Calculated properties

According to GGA-PBEsol, neutral antisite Al on the Mg sublattice (Al_{Mg}) in tetragonal MgLaGa2Al (I-4m2) (25-atom cell) has a DOS within ~0.4 eV of EF of 0.443 states/eV per atom.

According to HSE, monoclinic Ag2MnCr2S6 (010) (C2/m) (5.1 Å film) has a net magnetic moment μ of 0.8 μ_B/atom.

At the GGA-PBEsol level, tetragonal Ga4AlSb5 (I-4m2) (remark: doubtful: the gap is so narrow that the bands may be inverted) shows a directionally averaged hole effective mass (harmonic mean) of 0.043 m_e.

According to GGA-PBEsol, monoclinic RbNaCuSb (P21/m) has a ΔEf of -0.3 eV/atom.

According to MS1, tetragonal LaAu2GaSn (100) (P4/nmm) (6.8 Å film) has a DOS within ~0.2 eV of EF of 0.651 states/eV per atom.

At the GGA-PBEsol level, orthorhombic Mn3Pt2Ni5 (110) (Pmmm) (4.2 Å film) shows a surface energy per unit area of 2.0 J m-2.

At the GGA-PBEsol level, the (11-20) surface of TaCo2NiSi5 (P3m1) (3.8 Å film) shows an average nearest-neighbour interatomic distance of 2.302 Å, a film thickness (nucleus to nucleus) of 2.341 Å and a shortest interatomic distance of 2.284 Å.

According to HSE, a neutral Co vacancy (V_{Co}) in rhombohedral Ag3CuCo2Sn2 (R-3m) (32-atom cell) has a DOS within ~0.4 eV of EF of 0.254 states/eV per atom, a spin polarisation near the Fermi level of -17.96 % and a maximum local spin moment of 1.900 μ_B.

According to r²SCAN, tetragonal TaRh2Al (100) (I4/mmm) (8.1 Å film) has an average nearest-neighbour interatomic distance of 2.646 Å, a film thickness (nucleus to nucleus) of 6.330 Å and a shortest interatomic distance of 2.595 Å.

According to r²SCAN+rVV10, monoclinic KNaZnO2 (001) (C2/c) (6.7 Å film) has a computed min. direct gap of 2.087 eV.

At the HSE level, hexagonal BaGa3 (10-11) (P63/mmc) (3.6 Å film) (remark: doubtful: it includes the strain energy of another functional's geometry) shows a surface energy per unit area of 0.5 J m-2.

At the r²SCAN level, a neutral native S interstitial (S_{i}) in rhombohedral Mg2In3MnS8 (R-3m) (28-atom cell) shows a DOS within ~0.4 eV of EF of 0.107 states/eV per atom, a spin polarisation near the Fermi level of 89.24 %, a total spin magnetic moment of the cell of 8 μ_B and a maximum local spin moment of 3.864 μ_B.